Computed values

## ZnHg$_{2}$O$_{3}$ (space group Cmc2$_{1}$), (0 0 1) surface, half a plane of O termination above Zn
r²SCAN results
work function: 5.6 eV

## Sn$_{2}$Ni$_{2}$TiSc (space group R3m), (10$\bar{1}$1) surface, half a plane of Ni termination above Sc
r²SCAN results
work function: 3.2 eV

## Rh$_{2}$YSi$_{2}$ (space group I4/mmm), (0 0 1) surface, Si termination above 2 Rh
r²SCAN results
work function: 4.7 eV

## Ti5Te (space group Cmmm), (010) surface, ending in TiTe over 2 Ti
r²SCAN results
work function: 2.9 eV

## In$_{3}$MgSr (space group I$\bar{4}$m2), (1 0 1) surface, half a plane of Sr termination above Mg
r²SCAN results
work function: 3.1 eV

## CoPu$_{3}$ (space group Cmcm), (0 1 0) surface, Pu termination above 2 Pu
r²SCAN results
work function: 2.9 eV

## YbGa2Al2 (space group I4/mmm), (103) surface, ending in Al over Ga
r²SCAN results
work function: 4.1 eV

## Sr2Rh4Sn3Sb (space group P-4m2), (101) surface, ending in RhSb over RhSn
r²SCAN results
work function: 4.7 eV

## C15 ZrCo2 (space group Fd-3m), (111) surface, ending in half a plane of Zr over Co
r²SCAN results
work function: 4.0 eV

## Tl$_{2}$Ba (space group P6$_{3}$/mmc), (10$\bar{1}$0) surface, half a plane of Ba termination above Tl
r²SCAN results
work function: 2.5 eV

## Sn$_{3}$La$_{5}$C (space group P6$_{3}$/mcm), (0001) surface, La$_{2}$C termination above La$_{3}$Sn$_{3}$
r²SCAN results
work function: 2.0 eV

## B2 CdY (space group Pm$\bar{3}$m), (1 1 1) surface, Y termination above Cd
r²SCAN results
work function: 2.6 eV

## Ca9Sn3N2 (space group P-3m1), (0001) surface, ending in Sn over 3 Ca
r²SCAN results
work function: 3.7 eV

## Ga$_{3}$Y$_{5}$ (space group C2/m), (0 2 1) surface, Y termination above Y and Ga
r²SCAN results
work function: 3.0 eV

## AgMg$_{11}$La (space group C2/m), (1 1 0) surface, LaMg$_{4}$ termination above Mg
r²SCAN results
work function: 3.5 eV

## Hf2Cd (space group I4/mmm), (001) surface, ending in Cd over Hf
r²SCAN results
work function: 3.5 eV

## Al$_{2}$NiSc (space group Cmcm), (0 2 1) surface, Sc termination above Al
r²SCAN results
work function: 3.9 eV

## Au$_{3}$Nd$_{10}$As$_{8}$O$_{10}$ (space group I4/m), (0 0 1) surface, Nd termination above Au$_{3}$As$_{8}$
r²SCAN results
work function: 3.4 eV

## LaPd4Sb (space group Cmmm), (110) surface, ending in half a plane of Pd over PdSb
r²SCAN results
work function: 4.7 eV

## Sn$_{2}$AgSb$_{3}$ (space group Cc), (1 1 $\bar{1}$) surface, AgSn termination above 2 Sb
r2SCAN+rVV10 results
work function: 4.6 eV

## In$_{2}$HgCu$_{2}$S$_{5}$ (space group Cm), (0 0 1) surface, half a plane of Cu termination above S
r²SCAN results
work function: 5.2 eV

## MgSrSi$_{2}$ (space group Pnma), (0 0 1) surface, half a plane of Mg termination above Si
r²SCAN results
work function: 3.3 eV

## Ga$_{4}$Cu$_{2}$Sr$_{3}$ (space group C2/m), (0 0 1) surface, Cu termination above Sr
r²SCAN results
work function: 3.1 eV

## In$_{3}$Y$_{5}$ (space group P6$_{3}$/mcm), (10$\bar{1}$0) surface, YIn termination above Y
r²SCAN results
work function: 3.5 eV

## Sb$_{8}$Te$_{3}$ (space group R$\bar{3}$m), (0001) surface, Sb termination above Sb, Sb, Sb and Sb
r2SCAN+rVV10 results
work function: 4.3 eV

## Mo$_{5}$W$_{4}$ (space group I4/mmm), (3 1 0) surface, W$_{2}$Mo termination above 3 Mo
r²SCAN results
work function: 4.0 eV

## orthorhombic nickel diselenide, (1 0 0) surface, half a plane of Ni termination above Se
r²SCAN results
work function: 5.0 eV

## GaBi$_{2}$O$_{5}$ (space group C2/c), (1 0 0) surface, half a plane of O termination above O and Bi
r²SCAN results
work function: 5.9 eV

## Pt$_{3}$Ni$_{3}$Sc$_{2}$ (space group Pmmm), (0 0 1) surface, ScPt termination above 2 Ni
r²SCAN results
work function: 4.2 eV

## 2H-calcium digermanide, (10$\bar{1}$1) surface, Ca termination above Ge
r²SCAN results
work function: 3.4 eV

## Al$_{5}$Cu$_{5}$Ca$_{2}$ (space group Pmmm), (0 1 0) surface, half a plane of Al termination above CaCu$_{3}$
r²SCAN results
work function: 4.0 eV

## Cr$_{2}$ZnTe$_{4}$ (space group Fd$\bar{3}$m), (1 1 1) surface, half a plane of Cr termination above Zn
r2SCAN+rVV10 results
work function: 4.7 eV